First-principles data

Task: estimate the r²SCAN result for TlWAsO6 (#46).
Answer: m_e*[010] 0.84 m_0, electron effective mass along a 1.7 m_0 and electron mass parallel to the c-axis 2.1 m_0

Q: What does r²SCAN give for ScB3O6 (#5)?
A: The electron effective mass along a is 1.7 m_0 and the m_e*[010] is 2.1 m_0.

Task: estimate the r²SCAN+U result for Co2Mn3O8 (Pmn21).
Answer: electron effective mass along a 1.4 m_0, electron mass parallel to the c-axis 2.1 m_0 and m_e*[010] 3.9 m_0

Q: What does r²SCAN+rVV10 give for the rubidium potassium indium antimonide Rb2KInSb2 (#72)?
A: The electron mass parallel to the c-axis is 0.39 m_0, the electron effective mass along a is 0.55 m_0 and the m_e*[010] is 0.75 m_0.